{"formula": "the reaction BHF2* → BHF* + F* on Mo(110)", "xc": "rev-vdW-DF2", "breaking B-F bond distance at the TS [Å]": 1.87, "ν_imag of the transition state (magnitude, slab frozen) [cm-1]": 279, "q_Bader(ads) at the TS [e]": -0.97, "ZPE(TS) − ZPE(reactant state) [eV]": -0.04}